compound; space group; system; theory; remark; result
SiH3* → SiH2* + H* step on the Si-terminated IrSi(011) slab (axes b < a < c); -; -; optB88-vdW//rev-vdW-DF2; "the same calculation in rev-vdW-DF2 missed its lab check; the saddle is mainly another motion than the bond's breaking; further bonds break past the saddle"; activation energy (Ea) relative to the adsorbed reactant state 0.52 eV
oxygen vacancy in 5:1:3 amorphous In-Ga-Zn oxide (In:Ga:Zn cation ratio); -; 168-atom sample no. 2, Fermi level at the conduction band minimum, against ½O2; DD-PBE0; "a learned potential made the glass; not checked against measurements; the highest saddle's energy is only estimated; corrected for the glass's own relaxation"; sum of the lowest formation energy and the long-range migration barrier, charge +2 3.32 eV
gaseous Ta(NEt)Cl3; -; name: trichloro(ethylimido)tantalum; ωB97M-V//ωB97X-D3(BJ); not checked against measurements; "vertical ionization potential 9.76 eV; adiabatic ionisation energy 9.20 eV; electron affinity at the fixed neutral geometry 0.83 eV; electron affinity (adiabatic) 1.24 eV; anion vertical detachment energy 1.83 eV"
MoSi2; I4/mmm; free-standing 0.59 nm thick (101) film, 6 atomic layers, both faces Si-terminated and cut 0.99 Å above the next Mo layer, 300 K, current along [010]; PBEsol + non-self-consistent spin-orbit coupling on rescaled r2SCAN geometries; not checked against measurements; "ballistic conductance per unit width for a Fermi level shift of -0.2 eV 5.83 G₀/nm; ballistic conductance per unit width for a Fermi level shift of -0.1 eV 5.45 G₀/nm; ballistic conductance per unit width for a Fermi level shift of +0.1 eV 4.79 G₀/nm; ballistic conductance per unit width for a Fermi level shift of +0.2 eV 4.44 G₀/nm"
amorphous InGaZnO4 (a-InGaZnO4); -; "O atom (bonded to 2 Ga and 1 Zn; 2.54 Å from the defect) at interstitial H (charge -1; as H on metal; nearest metals In at 1.9 Å, Zn at 2.1 Å, Ga at 2.1 Å, Zn at 2.3 Å and In at 3.1 Å)"; LAK on r2SCAN geometries; "such values missed their lab check; a learned potential made the glass; usually not the lowest form at this charge"; ¹⁷O QCC (C_Q) 2.97 MHz
gas-phase dissociative ionization e⁻ + AlCpMe2 → AlCpMe + CH3⁺ + 2 e⁻; -; -; ωB97M-V//ωB97X-D3(BJ); not checked against measurements; thermodynamic energy threshold E_thr at 0 K 13.13 eV
clean Mo(110); -; "reaction MoO2(acac)2 → C10H13MoO6* + H* (by C-H scission; MoO2(acac)2 = bis(acetylacetonato)dioxomolybdenum) at a full inhibitor layer of acetylacetone (enol) (bound by Hacac → C5H7O2* + ½ H2; 3.3 per nm²), 1.54 nm² cell, gas at 10 Pa"; transition-state theory on optB88-vdW//r2SCAN+rVV10; "not checked against measurements; a product has no bond to the surface, and might desorb; an unconfirmed saddle; with estimated vibrations"; "log10 of the site-normalized net reaction rate in s⁻¹ at 150 °C, with competing channels neglected -17.9; log10 of the site-normalized net reaction rate in s⁻¹ at 250 °C, with competing channels neglected -15.5; log10 of the site-normalized net reaction rate in s⁻¹ at 350 °C, with competing channels neglected -13.9"
gaseous Rh(allyl)(CO); -; name: (allyl)(carbonyl)rhodium; binary-encounter-Bethe (BEB) theory on Hartree-Fock orbitals with an ωB97M-V threshold; "not checked against measurements; Hartree-Fock's electronic state may differ from DFT's"; "total electron-impact ionization cross section Q_ion(50 eV) 15.0 Å²; total electron-impact ionization cross section Q_ion(70 eV) 16.0 Å²; total electron-impact ionization cross section Q_ion(100 eV) 15.9 Å²; total electron-impact ionization cross section Q_ion(200 eV) 13.0 Å²; total electron-impact ionization cross section Q_ion(500 eV) 7.83 Å²; total electron-impact ionization cross section Q_ion(1000 eV) 4.80 Å²"
Br-covered Si(001)-2×1; -; "reaction H2(g) + Br* → H* + HBr(g) (exchange with a surface group; the two bonds swap partners) at a surface Si atom, 2.36 nm² cell"; r2SCAN+rVV10; -; r(H-Si), bond formed, in the product geometry 1.49 Å
an isolated pair of neutral Cd and I atoms; -; lowest electronic state found, relative to the separate atoms; scalar-relativistic r2SCAN; not checked against measurements; "interatomic potential energy U(r) at r = 1.4 Å 51.38 eV; interatomic potential energy U(r) at r = 1.5 Å 33.94 eV; interatomic potential energy U(r) at r = 1.6 Å 22.34 eV; interatomic potential energy U(r) at r = 1.8 Å 9.135 eV; interatomic potential energy U(r) at r = 2 Å 2.951 eV; interatomic potential energy U(r) at r = 2.2 Å 0.115 eV"
the intermediate in the aqueous cleavage of the Hf-O bond of Hf(OH)3-OAl(OH)2(H2O) (a cluster model of doped or mixed HfO2) by F⁻; -; "3 further explicit waters, etchant at 1 mol/L, a path on which the metal first binds the new group; at this point: with the bond whole and a new group other than water on the metal"; ωB97M-V/SMD//B3LYP-D4; -; "Wiberg bond index of the Hf–O bond to the leaving group 0.38; IAO atomic charge at the Hf centre 1.75 e; intrinsic atomic orbital (IAO) charge of the departing oxygen -0.87 e; WBI(Hf–F, new bond) 0.61"
reaction cyclo[CH2CH2CH2CH2CH2CH]* → cyclo[CH2CH2CH2CH2CHCH]* + H* on Si-terminated TiSi(210) (axes b < c < a); -; -; optB88-vdW//rev-vdW-DF2; not checked against measurements; surface reaction energy ΔE, each adsorbate in its own cell 0.26 eV
wurtzite Al0.75Sc0.25N with Ga on 8.33% of the cation sites; -; stress-free, one quasi-random Al32Sc12Ga4N48 cell; r2SCAN+rVV10; -; "unit-cell parameter a 3.224 Å; c 5.026 Å"
Ge; Fd-3m; ordered alloy with B on 1 of 16 Ge sites, neutral Ge15B cell of symmetry F-43m, in tension along [111], other stresses relaxed; RPBE; -; "true tensile stress at 1% strain 1.13 GPa; true tensile stress at 2.5% strain 2.83 GPa; true tensile stress at 5% strain 5.31 GPa; true tensile stress at 7.5% strain 7.58 GPa; true tensile stress at 10% strain 9.23 GPa; true tensile stress at 12.5% strain 10.6 GPa"
elementary step SiH4* + Cl* ⟶ SiH3* + HCl* on Cl-precovered Rh(111) at 4.0 Cl per nm²; -; 1.01 nm² cell; rev-vdW-DF2; "the saddle has no imaginary mode on a rigid slab; a lower path, on which other bonds change too, may exist; DFT didn't follow the whole path"; "Si–H distance in the transition state, breaking bond 1.54 Å; r(H···Cl) of the newly forming bond in the transition structure 3.08 Å; net QTAIM charge on the adsorbate in the transition state -0.26 e; ZPVE correction to the forward barrier height 0.00 eV"
B4 ZnO; -; V_Zn–N_O, charge 0, spin 1/2, about C1 symmetry, nucleus: O with 1 N at 1.37 Å and 2 Zn at 2.06 to 2.07 Å, part of the defect, 1.37 Å from the atom with the most spin; HSE06; this charge is never the stable one; PAW-sphere p spin population of the atom 0.178 electrons
initially bare NiO(100), after replacing 5.8 O per nm² by 2 Cl each; -; 1.38 nm² cell; r2SCAN+rVV10; a rebuilt layer, which a real surface needn't reach; "valence-band maximum (VBM) of the upper half-slab on the absolute vacuum scale -6.01 eV; LUMO level of the upper half of the slab relative to vacuum -5.56 eV"
Ir(cod)Cp adsorbed on Ir(211); -; cod: 1,5-cyclooctadiene; r2SCAN+rVV10//rev-vdW-DF2; the same calculation in rev-vdW-DF2 missed its lab check on binding energies; "ΔG_ads (harmonic approximation, 200 °C, 10 Pa) -1.19 eV; ΔG_ads (harmonic approximation, 300 °C, 10 Pa) -0.90 eV; ΔG_ads (harmonic approximation, 400 °C, 10 Pa) -0.61 eV"
AlN; P63mc; slip by 1/3[1-100] on (0001), in the glide set, under 3% tensile strain along the plane's normal, counting the work against that constant stress; PBEsol on r2SCAN geometries; not checked against measurements; "unstable stacking energy, atoms relaxed only perpendicular to the fault plane 2116 mJ/m²; generalised stacking fault energy at complete slip, with relaxation restricted to the normal direction 128 mJ/m²"
amorphous SiO2 with 4.1 OH per nm²; -; "band of the Si-O stretch of OH bonded to Si (mixed with the bend of OH bonded to Si; motion of the slab's own bonds; the higher in wavenumber of 2 such; one mode per cell) at the reacting site after the step O-H* + O-HfCl3* → (O)2HfCl2* + HCl (earlier: HfCl4 binds at O-H and loses Cl as HCl), 1.5 nm² cell"; PBEsol; "such values missed their lab check in r2SCAN+rVV10; one small patch, and a learned potential made the glass; the product may have lower forms"; vibrational frequency in the harmonic approximation 1014 1/cm
non-crystalline Zn2SiO4; -; reaction Zn-O + H2O → Zn-OH + H-O of one molecule with one Zn-O bond, mean over 3 typical bonds; r2SCAN on r2SCAN+rVV10 geometries; "barely checked against measurements; a learned potential made the glass; probably about 0.2 eV too low, to judge by coupled cluster on molecules; the search is unsure in glasses with a metal; many such bonds gave no path; at some sites the attacked bond doesn't fully break; a higher saddle may lie on the way; at some sites a higher saddle may lie on the way; at some sites it includes a lasting rearrangement of the glass"; TS energy (relative to the isolated molecule and bare glass) 1.25 eV
O vacancy near the interface of a-Al2O3 on In2O3(001) in the bixbyite (Ia-3) structure; -; 1.2 Å into the amorphous Al2O3 from interface 1, total charge 0, reaction: the O vacancy + H2 → 2 H on its cations; r²SCAN; "one path at one site in one model; an end point may not be fully relaxed; not checked against measurements"; barrier height for the reverse reaction 1.02 eV
reaction C6H6N3⁺(aq) ⇌ C6H5N3(aq) + H⁺(aq); -; ligand, in any protonation state: benzotriazole; ωB97M-V/C-PCM//B3LYP-D4 with no outer waters and a literature proton hydration energy; the same calculation in ωB97M-V/SMD missed its lab check; acidity constant pK_a at 25 °C -4.7
Si–N bond cleavage in the silicon nitride cluster model Si(NH2)3-N(SiH3)2 by two HF molecules in aqueous solution; -; 3 further explicit waters, etchant at 1 mol/L, its parts already together, associative path; r2SCAN-D4/SMD//B3LYP-D4; this method missed its lab check; "Gibbs free energy of the reactant complex relative to the separated reactants at 25 °C -13.4 kJ/mol; Gibbs free energy of the first transition state (Si-F bond formation) relative to the separated reactants at 25 °C -2.9 kJ/mol; G_rel of the 1st intermediate (adduct, T = 25 °C, referenced to separated reactants) -44.7 kJ/mol; TS2 free energy vs. free reactants (2 H transfers, 25 °C) -43.4 kJ/mol; Gibbs free energy of the second intermediate (adduct) relative to the separated reactants at 25 °C -66.2 kJ/mol; Gibbs free energy of TS3 (Si-F bond formation) relative to the separated reactants at 25 °C -57.7 kJ/mol"